Calculated properties

RPBE//rev-vdW-DF2 predicts that the reaction Ta(NH)* → TaN* + H* on N-terminated ε-TaN(10-11) has a transition-state energy relative to the adsorbed reactant of 0.93 eV. r2SCAN+rVV10//rev-vdW-DF2 gives the reaction SiBr2Cl* → SiBr2* + Cl* on Si-terminated tetragonal WSi2(112) (remark: the same calculation in rev-vdW-DF2 missed its lab check) a transition-state energy relative to the adsorbed reactant of 0.23 eV. r2SCAN+rVV10//rev-vdW-DF2 gives AlBrCl2* → AlBrCl* + Cl* on the Al-terminated Al3Ta(110) surface (remark: the same calculation in rev-vdW-DF2 missed its lab check) a transition-state energy relative to the adsorbed reactant of 0.59 eV and an apparent activation energy relative to the gas-phase reactant of -1.90 eV. RPBE//rev-vdW-DF2 gives the decomposition CH3* → CH2* + H* over Al-terminated γ-TiAl(110) a transition-state energy relative to the adsorbed reactant of 1.32 eV.